Computed values

Task: estimate the r²SCAN result for the (100) surface of half-Heusler HfCoSb (space group F-43m) (no spin).
Answer: surface formation energy 2.1 J/m^2

Q: What does r²SCAN+rVV10 give for the (100) surface plane of NaCl-type TmS?
A: The surface formation energy is 0.9 J/m^2.

Q: What does r²SCAN+rVV10 give for the (10-16) surface plane of ordered Mg0.5Cd0.5I2 (space group No. 164)?
A: The surface formation energy is 0.2 J/m^2.

Task: estimate the r²SCAN result for the (100) surface plane of ordered Cd0.5Zn0.5P2 (space group No. 9) (remark: may be polar).
Answer: surface formation energy 0.7 J/m^2

Task: estimate the r²SCAN+rVV10 result for the (1-10) surface of Cs3(P2O2F10)(PF6) (space group P-1).
Answer: surface formation energy 0.2 J/m^2

Q: What does r²SCAN give for the (101) surface plane of weberite-type La3TaO7?
A: The surface formation energy is 0.9 J/m^2.

Q: What does r²SCAN give for the (11-24) surface plane of BaAs2O6 (space group No. 193)?
A: The surface formation energy is 0.7 J/m^2.

Task: estimate the r²SCAN result for the (112) surface plane of Bi8SiF6 (space group No. 15).
Answer: surface formation energy 0.2 J/m^2

Task: estimate the r²SCAN result for the (10-14) surface plane of CaNd3Te4 (space group No. 166).
Answer: surface formation energy 0.5 J/m^2

Task: estimate the r²SCAN result for the (110) surface plane of CuBS2 (space group No. 9).
Answer: surface formation energy 0.3 J/m^2

Task: estimate the r²SCAN result for the (131) surface of Na2HfO3 (space group C2/m).
Answer: surface formation energy 0.9 J/m^2

Q: What does r²SCAN+rVV10 give for the (2-1-12) surface of Sr6CaY2O9 (space group P-31m)?
A: The surface formation energy is 0.6 J/m^2.

Task: estimate the r²SCAN result for the (123) surface plane of LiCu2AlS4 (space group No. 82).
Answer: surface formation energy 0.5 J/m^2

Task: estimate the r²SCAN+rVV10 result for the (010) surface of IrPSe (space group Pca21).
Answer: surface formation energy 1.2 J/m^2

Task: estimate the r²SCAN result for the (01-12) surface of CsTiWO4(AsO4) (space group P3).
Answer: surface formation energy 0.4 J/m^2

Q: What does r²SCAN give for the (10-10) surface plane of Cs5SiAs3 (space group No. 189) (remark: perhaps lowered by a distortion)?
A: The surface formation energy is 0.1 J/m^2.

Task: estimate the r²SCAN result for the (10-14) surface plane of Mg2ZrTa2O9 (space group No. 167).
Answer: surface formation energy 1.1 J/m^2

Task: estimate the r²SCAN result for the (10-11) surface plane of Ti2SiC MAX phase (differently terminated).
Answer: surface formation energy 2.4 J/m^2

Q: What does r²SCAN give for the (110) surface plane of Fe8Co7Pd (space group No. 221)?
A: The surface formation energy is 2.4 J/m^2.

Task: estimate the r²SCAN+rVV10 result for the (110) surface plane of BiNb3SbTe5 (space group No. 42).
Answer: surface formation energy 1.2 J/m^2

Task: estimate the r²SCAN result for the (041) surface plane of LiLaMg2 (space group No. 63).
Answer: surface formation energy 0.7 J/m^2

Q: What does r²SCAN give for the (110) surface plane of ZnGa2O4 (space group No. 91)?
A: The surface formation energy is 1.2 J/m^2.

Q: What does r²SCAN give for the (201) surface plane of Li5CuBi2 (space group No. 115)?
A: The surface formation energy is 0.5 J/m^2.

Q: What does r²SCAN give for the (102) surface plane of chalcopyrite ZnSiAs2?
A: The surface formation energy is 0.8 J/m^2.

Q: What does r²SCAN give for the (321) surface plane of Nb6IrSi (space group No. 210)?
A: The surface formation energy is 2.6 J/m^2.

Q: What does PBEsol give for the (111) surface plane of Mg3SiN (space group No. 221)?
A: The surface formation energy is 0.9 J/m^2.

Task: estimate the r²SCAN result for the (01-12) surface plane of Sr3Al2O6 (space group No. 167).
Answer: surface formation energy 1.2 J/m^2

Q: What does r²SCAN give for the (100) surface of ZnGa3Al2As6 (space group P-4m2)?
A: The surface formation energy is 0.8 J/m^2.

Q: What does r²SCAN give for the (11-20) surface plane of SiBCP (space group No. 160)?
A: The surface formation energy is 2.2 J/m^2.

Q: What does r²SCAN give for the (001) surface plane of Li11Nb12O36 (space group No. 1) (remark: perhaps lowered by a distortion)?
A: The surface formation energy is 1.0 J/m^2.

Q: What does r²SCAN give for the (01-2) surface of Lu4Ti3O12 (space group P1)?
A: The surface formation energy is 1.0 J/m^2.

Task: estimate the r²SCAN+rVV10 result for the (121) surface plane of (BF3)(PF3) (space group No. 19).
Answer: surface formation energy 0.1 J/m^2